{"formula": "BaMg₂Ag₄Zn", "sg": "R3̄m", "xc": "PET-OMAD-S (machine-learned potential)", "elastic tensor component C44 [GPa]": 11.21, "polycrystalline Poisson's ratio ν (Hill average)": 0.377, "longitudinal sound speed in the polycrystalline material [km s⁻¹]": 3.098, "polycrystalline transverse sound velocity [km s⁻¹]": 1.378, "Debye temperature Θ_D from the average sound velocity [K]": 165.8}
{"formula": "CsAuO", "sg": "I4/mmm", "xc": "HSE06", "elastic tensor component C44 [GPa]": 5.92, "polycrystalline Poisson's ratio ν (Hill average)": 0.329, "longitudinal sound speed in the polycrystalline material [km s⁻¹]": 2.296, "polycrystalline transverse sound velocity [km s⁻¹]": 1.160, "Debye temperature Θ_D from the average sound velocity [K]": 128.1}